We ran r2SCAN+rVV10 on a bilayer of MoSSe (Se-Mo-S from the bottom) on MoSSe (S-Mo-Se from the bottom) with its upper layer shifted 5/12 of the cell's long diagonal from AbA AbA stacking (at +2% biaxial strain, sites lettered from the bottom, anions in capitals, AbA BcB is at 1/3) (remark: not checked against measurements) and found that its stacking energy relative to AbA BcB is 8.34 meV per unit cell, its vertical distance between the nearest atomic planes of adjacent layers is 3.331 Å and its electrostatic potential step Δφ across the slab (vacuum above minus below) is -27.4 mV.

When a bilayer of H-MoSeTe (Se-Mo-Te from the bottom) in AbA CaC stacking (sites lettered from the bottom, anions in capitals) is calculated with r2SCAN+rVV10 (remark: not checked against measurements), the stacking energy relative to AbA BcB is 7.44 meV per unit cell, the electrostatic potential step Δφ across the slab (vacuum above minus below) is 1477.4 mV and the net electron gain of the top layer from the bottom layer is 3.32 ×10¹² cm⁻².